First-principles data

| compound | space group | case | theory | remark | result |
|---|---|---|---|---|---|
| the gas-phase reaction IrBr3 + SiH4 → IrHBr2 + SiH3Br | - | - | PBE0-D3(BJ) | not checked against measurements; a ground state's spin is unsure | reaction enthalpy ΔH_r at T = 298 K -73.2 kJ/mol; entropy of reaction at 298 K and 1 bar 16 J/(mol K) |
| Cl substituting for Al at the Σ3 (112)[1-10] symmetric tilt grain boundary in L12 Al3Sc | - | most stable site, one solute atom per 1.64 nm² | DFT (r2SCAN) | - | distance from the Cl solute to the nearest Sc atom 2.65 Å; distance from the Cl solute to the nearest Al atom 2.77 Å; Bader charge of the Cl solute -0.94 e; Voronoi cell volume of the Cl solute 19.6 Å^3 |
| HfO2 | - | recoiling O atom, monoclinic baddeleyite structure, axes a < b < c, β = 99°, bonded to 3 Hf, 192-atom cell at 0 K, kicked along [-1 -0.35 0.36], 68° from pointing at a bonded neighbour, on a line that passes 0.8 Å from the Hf atom 3.5 Å ahead, one trajectory after a recoil of 35.7 eV | r2SCAN molecular dynamics | - | ΔE_pot at 312.26 fs (relative to the pristine crystal) 15.11 eV; ΔE_pot at 469.75 fs (relative to the pristine crystal) 12.47 eV |
| adsorbed H₂O on β-Si₃N₄(0001) with surface densities of 6.0 nm⁻² OH and 6.0 nm⁻² NH | - | molecular adsorption, coverage 0.67 nm⁻² | rev-vdW-DF2//r2SCAN+rVV10 | not checked against measurements; the surface is metastable, as it has a lower form | adsorption energy (negative if bound) -0.57 eV |
| bare TiN(100) | - | O atom (bonded to C and Si, and to Ti of the surface) of intact adsorbed SiMe3(OEt), coverage 0.86 per nm² | r2SCAN ΔSCF on r2SCAN+rVV10 geometries | not checked against measurements | initial-state part of the O 1s shift (relative to O bonded to C and Si in gaseous SiMe3(OEt), after adding the adsorbate-free surface's work function) 1.39 eV |
| N/RuAl(110), CsCl-type substrate, N coverage of 8.0 atoms/nm² after random deposition and anneal | - | averaged over 2 configurations, surface cell area 101 Å² | PBEsol + Boltzmann transport | the same calculation in r2SCAN missed its lab check on pure metals | 1 - p (0 for a specular surface) 0.757; surface-scattering contribution to the resistivity–thickness product per surface, thick-film limit, averaged over current directions 8.22 μΩ cm nm; Δρ·d per surface, thick-film limit, I ∥ [001] 4.63 μΩ cm nm; Δρ·d per surface, thick-film limit, I ∥ [11̄0] 11.82 μΩ cm nm |
| clean Mo(110) | - | reaction MoCl5 → MoCl4* + Cl* at a full inhibitor layer of methanesulfonic acid (bound by MeSO3H → CH3SO3* + ½ H2; 5.9 per nm²), less one molecule per cell,, surface cell area 1.54 nm² | r2SCAN+rVV10 | an unconfirmed saddle; the reference layer relaxed to a lower form | partial charge of the reacting Cl atom at the transition state from Bader analysis -0.58 e |
| wurtzite GaN with 16.7% Lu on the cation sublattice | - | zero stress, one Ga₄₀Lu₈N₄₈ special quasirandom structure (SQS), single-domain | DFT (r2SCAN) | the same calculation in r2SCAN+rVV10 missed its lab check | piezoelectric charge coefficient (d33) 6.1 pm/V; piezoelectric charge coefficient (d31) -2.7 pm/V; piezoelectric charge coefficient (d15) -3.4 pm/V; film piezoelectric modulus d33,f under substrate clamping, along c 4.03 pm/V |
| the reaction SiH2OCH(CH3)2* → CH3CH(CH3)O* + SiH2* on Si-terminated C49-TiSi2(021) (axes a < c < b) | - | - | harmonic transition-state theory on RPBE//rev-vdW-DF2 | - | log10 k_f(200 °C) in s⁻¹ 7.4; log10 k_f(300 °C) in s⁻¹ 8.2; log10 k_f(400 °C) in s⁻¹ 8.9; lg(k_rev/s⁻¹) at 300 °C, site-normalised, unit coverages 7.4 |
| a-GaZnO (Ga:Zn = 5:1) | - | H atom (of a hydroxyl; nearest O at 0.969 and 1.99 Å; its O has Ga at 1.96 Å (which has 5 O), Ga at 1.98 Å (5 O)) at interstitial H (charge -1; as a hydroxyl; nearest metals Ga at 2.3 Å, Ga at 2.4 Å, Ga at 2.4 Å, Ga at 2.9 Å and Ga at 3.0 Å) | HSE06 on r2SCAN geometries | such values missed their lab check, which had only other elements; a learned potential made the glass; metals trap two of the electrons, and in HSE06 such forms are almost never as stable as charge +1 | ²H NMR quadrupolar coupling parameter C_Q 0.282 MHz; η_Q 0.04 |
| wurtzite ZnO with Be on 8.33% of the cation sites | - | (0001) film at +1% biaxial strain, one quasi-random Zn44Be4O48 cell, single domain | r2SCAN+rVV10 | not checked against measurements | e33 1.43 C/m²; e31 -0.58 C/m²; e15 -0.47 C/m²; e31,eff of a substrate-clamped thin film -1.33 C/m² |
| a-InZnO (In:Zn = 1:3) | - | Zn atom (bonded to 4 O; 3.73 Å from the defect) at interstitial H (charge -1; as a hydroxyl; nearest metals Zn at 2.2 Å, Zn at 2.3 Å, In at 2.5 Å, In at 2.6 Å and In at 2.6 Å) | LAK on r2SCAN geometries | such values missed their lab check; a learned potential made the glass; it may ionize in a larger cell; metals trap two of the electrons, and in HSE06 such forms are almost never as stable as charge +1; includes a lasting rearrangement of the glass | C_Q (e²qQ/h) of ⁶⁷Zn 20.8 MHz |
| gaseous CF3SH | - | name: trifluoromethanethiol | ωB97X-D3(BJ) | - | zero-point vibrational energy 0.647 eV; lowest normal-mode frequency (harmonic) 199 cm-1; highest normal-mode frequency (harmonic) 2761 cm-1 |
| amorphous InGaZnO4 (cooled at 270 K/ps) | - | O atom (bonded to 2 Ga and 1 Zn; 3.58 Å from the defect) at an O vacancy (charge +2; the missing O was bonded to 3 In and 1 Zn; nearest metals In at 1.8 Å, Zn at 2.2 Å, In at 2.4 Å, In at 2.6 Å and Zn at 3.3 Å) | HSE06 on r2SCAN geometries | such values missed their lab check; a learned potential made the glass; includes a lasting rearrangement of the glass | C_Q (e²qQ/h) of ¹⁷O 5.27 MHz |
| Hf₀.₅Zr₀.₅O₂ (orthorhombic, (100) orientation) on SiO₂ (amorphous) | - | mean line of the regular O atoms inside the orthorhombic Hf0.5Zr0.5O2 in a stack | PBEsol ΔSCF on HSE06 geometries | one small model of the interface; the alloy is an ordered stand-in | core-level O 1s binding energy (from the valence band maximum of orthorhombic Hf0.5Zr0.5O2, calibrated to one measured line) 528.40 eV |
| HfCl4 adsorbed on Si0.5Ge0.5(100)-(2×1), with one Cl on each dimer atom | - | coverage 0.82 per nm², intact | rev-vdW-DF2//r2SCAN+rVV10 | not checked against measurements; one random arrangement of the alloy | adsorption energy (negative if bound) -0.30 eV |
| model native oxide of W: a-WO₃, 4.1 OH nm⁻² | - | reaction Hf(NMe2)4 → HfC8H24N4(H2)* (in which the surface's O-H bond parts, with what it took from the surface in brackets; Hf(NMe2)4 = tetrakis(dimethylamido)hafnium) at a full inhibitor layer of acetic acid (bound by AcOH + OH* → C2H3O2* + H2O; 3.4 per nm²), less one molecule per cell,, in-plane cell area 1.46 nm², pressure of the gas 10 Pa | transition-state theory on r2SCAN+rVV10 | not checked against measurements; one patch of a glass that a learned potential made; with estimated vibrations | common logarithm of the net per-site reaction rate in s⁻¹ at 150 °C, competition from other reactions ignored 3.8; common logarithm of the net per-site reaction rate in s⁻¹ at 250 °C, competition from other reactions ignored 2.3; common logarithm of the net per-site reaction rate in s⁻¹ at 350 °C, competition from other reactions ignored 1.1 |
| isolated neutral Rh–Lu atom pair | - | energies in the center-of-mass system, collision at zero impact parameter, lowest state found | scalar-relativistic r2SCAN | not checked against measurements | classical turning point at 1000 eV 0.709 Å; classical turning point at 3000 eV 0.524 Å |
| tantalum disilicide (TaSi₂) | P6₂22 | Mg diffusion via vacancies, replacing silicon, with a silicon-site vacancy as its partner | optB86b-vdW on r2SCAN geometries | not checked against measurements | E_b(solute–vacancy), with E_b > 0 for attraction 0.07 eV |
| a-GaZnO (Ga:Zn = 1:1) | - | O atom (bonded to 2 Ga and 1 Zn; 2.40 Å from the defect) at interstitial H (charge -1; as H on metal; nearest metals Zn at 1.6 Å, Zn at 1.9 Å, Ga at 2.2 Å, Ga at 3.0 Å and Ga at 3.1 Å) | HSE06 on r2SCAN geometries | such values missed their lab check; a learned potential made the glass; usually not the lowest form at this charge | C_Q (e²qQ/h) of ¹⁷O 4.78 MHz |
| tantalum hemicarbide (Ta₂C) | P3̄m1 | Ru diffusion via vacancies, replacing tantalum, with a tantalum-site vacancy as its partner | DFT (r2SCAN) | a structure wasn't relaxed in its final electronic state | local magnetic moment on Ru in the most stable configuration 0.0 μ_B; relaxation volume in the lowest-energy state -5.7 Å^3; nearest ruthenium-carbon separation in the lowest-energy state 2.12 Å |
| SiH₃(ads) → SiH₂(ads) + H(ads) on Si-terminated NiSi₂(111) | - | - | r2SCAN+rVV10//rev-vdW-DF2 | not checked against measurements | ΔE of reaction with adsorbates at infinite separation -0.04 eV |
| vacancy on an N site in a stack of m-HfO₂(001) with TiN(111) electrodes on both sides | - | 1.1 angstrom beneath interface no. 1 within the electrode, bonding partners 6 Ti, 6.3×10¹³ per square centimetre | LAK | one site in one model; only its sign was checked against measurements | change in electron barrier height, ΔΦ_B,n (positive = higher EWF) 0.02 eV |
| gaseous CrOF | - | name: fluorooxochromium | CCSD(T)//ωB97X-D3(BJ) | not checked against measurements; spin-contaminated | adiabatic ionization potential 9.34 eV; vertical photodetachment energy of the anion 1.81 eV |
| a-SiO₂ (4.1 Si-CH₃/nm²) | - | Cl atom (bonded to Al) of intact adsorbed AlMe2Cl, coverage = 0.69/nm2 | HSE06 ΔSCF on r2SCAN+rVV10 geometries | not checked against measurements; one small patch, and a learned potential made the glass | core-level Cl 2p3/2 binding-energy shift (relative to Cl bonded to Al in gaseous AlMe2Cl) -2.09 eV |
| Si(001)-2x1:H | - | reaction Si3H8(g) + H* → Si2H5* + SiH4(g) (exchange with a surface group; the molecule's Si atom gives one of its own H atoms to the leaving group, and takes the surface's) at a surface Si atom, 2.36 nm² supercell | HSE06-D3(BJ)//r2SCAN+rVV10 | not checked against measurements | ΔE_ads before reaction (negative if bound) -0.66 eV; energy of reaction between isolated reactants and isolated products -0.54 eV; product-complex energy relative to the separated reactants (products adsorbed, not yet desorbed) -0.78 eV; desorption energy of the volatile product 0.25 eV |
| c-boron nitride | - | interstitial Fe (Feᵢ) | r2SCAN with HSE06 band edges | a lower state may be missing; a further charge may be stable | most positive stable charge state 2 e; lowest charge state that is stable -1 e |
| isolated neutral F–Pt atom pair | - | lowest state found, E(AB) − E(A) − E(B) | scalar-relativistic Hartree-Fock | not checked against measurements | V(r = 0.6 Å) 566.9 eV; V(r = 0.7 Å) 319.0 eV |
| amorphous hydrogenated silicon carbonitride (a-SiCN:H) containing 39 at.% hydrogen (Si₃₆N₂₂C₂₈H₅₄ model) | - | reaction Si-H + CH3OH → Si-OCH3 + H2 of one molecule with one Si-H bond, at one 1.49 Å bond picked as typical, with the attacked Si bonded to 2 H and 2 C, and the leaving H to 1 Si, at the transition state | r2SCAN+rVV10 | the glass is a bond-switching model | attacked-Si Bader charge 2.80 e; q_Bader(leaving H) -0.44 e; QTAIM charge of the molecule's O atom -1.25 e; Bader charge q(H) of the transferred atom 0.34 e |
| cyclic surface species cyclo[CH(SiH₃)CHCHCHCH] on the mixed cobalt/silicon-terminated CoSi₂(110) face | - | - | r2SCAN+rVV10//rev-vdW-DF2 | the same calculation in rev-vdW-DF2 missed its lab check | adsorption energy E_ads (negative = bound) -1.70 eV; formation energy taking SiH₄(g), CH₄(g) and H₂(g) as reference states 5.06 eV |
| clean InAs(110) surface | - | reaction Si (adatom) + In (top layer) → Si (top layer) + In (adatom) (an adatom's exchange into the top layer), 1.57 nm² supercell | transition-state theory on HSE06-D3(BJ)//r2SCAN+rVV10 | not checked against measurements | log10 of the rate constant in s⁻¹ at 400 °C 8.9; log10 of the rate constant in s⁻¹ at 550 °C 9.6; log10 of the rate constant in s⁻¹ at 700 °C 10.0 |
| gas-phase dissociation AlMeBr⁺ → AlBr⁺ + CH3 | - | - | ωB97M-V//ωB97X-D3(BJ) | not checked against measurements | dissociation energy at 0 K 3.70 eV |